- am-Al<sub>2</sub>O<sub>3</sub> with a surface OH concentration of 7.2 per nm², surface Al atom (bonded to 5 O, and to N of the adsorbate; 1.9 Å below the adsorbate-free surface's top heavy atom) beside intact adsorbed 1,2,4-triazole, adsorbate coverage of 0.90 per nm²: r2SCAN on r2SCAN+rVV10 geometries (remark: one small patch, and a learned potential made the glass; the surface is metastable, as it has a lower form) net Bader charge of the aluminum atom in the ground state 2.52 e, Bader charge on Al in the core-hole state, including the charge of the hole 2.96 e